formula	system	method	remark	result
interstitial O near the interface of amorphous Al2O3 on amorphous InGa3Zn2O8	5.4 Å into the amorphous Al2O3 from interface 1, bonded to 1 Al + 1 O at charge 0, bonded to 3 Al at charge -2	TASK	one site in one model; the same calculation in HSE06 missed its lab check	disproportionation energy U_eff for 2 D^q → D^(q+1) + D^(q−1), q = -1 -1.03 eV
interstitial O near the interface of SiO2 on the polar faces of Al0.25Ga0.75N	0.5 Å into the amorphous SiO2 from interface 2, the N face, (000-1), of Al0.25Ga0.75N against SiO2, bonded to 1 Ga + 1 Si at charge +2, bonded to 1 Ga + 1 Si at charge -2	HSE06 hybrid DFT	one site in one model; the defect moves or rebonds away from this site; its depth differs with its charge; this method missed its lab check	disproportionation energy U_eff for 2 D^q → D^(q+1) + D^(q−1), q = 0 2.63 eV
Ga vacancy near the interface of SiO$_{2}$ on polar GaN	3.3 Å inside GaN from its Ga-polar (0001) interface with SiO$_{2}$ (interface 1), bonded to 4 N	TASK	one site in one model; the defect moves or rebonds away from this site; not converged with the cell's size; the same calculation in HSE06 missed its lab check	disproportionation energy U_eff for 2 D^q → D^(q+1) + D^(q−1), q = +3 1.57 eV
interstitial O near the interface of amorphous HfO2 on amorphous In2O3	1.7 Å into the amorphous HfO2 from interface 2, bonded to 2 In + 1 O at charge +2, bonded to 2 Hf + 1 In at charge -2	r2SCAN meta-GGA	one site in one model; the defect moves or rebonds away from this site; not converged with the cell's size; its depth differs with its charge; the same calculation in HSE06 missed its lab check	disproportionation energy U_eff for 2 D^q → D^(q+1) + D^(q−1), q = 0 1.04 eV
interstitial O near the orthorhombic Hf$_{0.5}$Zr$_{0.5}$O$_{2}$(100)/amorphous Al$_{2}$O$_{3}$ interface	depth of 4.4 Å in amorphous Al$_{2}$O$_{3}$ from interface 1, 3 Al neighbor(s) in charge state 0, 3 Al neighbor(s) in charge state -2	r2SCAN meta-GGA	one site in one model; the defect moves or rebonds away from this site; not converged with the cell's size; a charge may be bound only by the small cell; its depth differs with its charge; the same calculation in HSE06 missed its lab check	disproportionation energy U_eff for 2 D^q → D^(q+1) + D^(q−1), q = -1 -0.44 eV
O interstitial near the m-HfO$_{2}$(001)/a-SiO$_{2}$ interface	5.1 Å into the monoclinic HfO2 from interface 2, bonded to 3 Hf + 1 O at charge +2, bonded to 3 Hf at charge -2	TASK	one site in one model; the defect moves or rebonds away from this site; not converged with the cell's size; the same calculation in HSE06 missed its lab check	disproportionation energy U_eff for 2 D^q → D^(q+1) + D^(q−1), q = +1 0.12 eV
nitrogen substituting for oxygen near the interface of amorphous Al$_{2}$O$_{3}$ on amorphous InGaZn$_{4}$O$_{7}$	d = 0.8 Å from interface 1 into a-Al$_{2}$O$_{3}$, first shell 2 Al / 1 Zn	r2SCAN meta-GGA	one site in one model; the same calculation in HSE06 missed its lab check	disproportionation energy U_eff for 2 D^q → D^(q+1) + D^(q−1), q = 0 2.00 eV
interstitial H near the interface of HfO2 on Ge(001)	3.9 Å into the Ge from interface 1, the upper (001) face of Ge against HfO2, bonded to 1 Ge at charge +1, bonded to 1 Ge at charge -1	HSE06 hybrid DFT	one site in one model; includes a wider rearrangement of the stack; not converged with the cell's size; its depth differs with its charge; this method missed its lab check	disproportionation energy U_eff for 2 D^q → D^(q+1) + D^(q−1), q = 0 -2.64 eV